Computed values

GGA-PBEsol gives hafnium nickel antimonide (Hf$_6$NiSb$_2$) (P$\bar{6}$2m, no. 189) a ρ$_{ph}$(300 K) along the highest-conductivity axis, with SOC of 17.91 μΩ·cm, a ratio of the largest to the smallest principal resistivity with spin-orbit coupling (SOC) of 11.04, a Ziman resistivity ρ$_e$-ph at T = 77 K with spin-orbit coupling (SOC) of 8.54 μΩ·cm, a phonon-limited (1/ρ)(dρ/dT) at room temperature (with SOC) of 0.351 % per K, an electron transport lifetime τ$_{tr}$ at room temperature (Drude model, SOC included) of 10.3 fs and a Drude plasma frequency ω$_p$ from PBEsol with SOC of 3.23 eV.

GGA-PBEsol predicts that scandium hafnium nitride (Sc$_2$HfN$_3$) (P$\bar{3}$m1, no. 164) has a ρ$_{ph}$(300 K) along the highest-conductivity axis, with SOC of 11.10 μΩ·cm, a ratio of the largest to the smallest principal resistivity with spin-orbit coupling (SOC) of 1.37, a Ziman resistivity ρ$_e$-ph at T = 77 K with spin-orbit coupling (SOC) of 0.68 μΩ·cm, a phonon-limited (1/ρ)(dρ/dT) at room temperature (with SOC) of 0.498 % per K, an electron transport lifetime τ$_{tr}$ at room temperature (Drude model, SOC included) of 13.8 fs and a Drude plasma frequency ω$_p$ from PBEsol with SOC of 5.39 eV.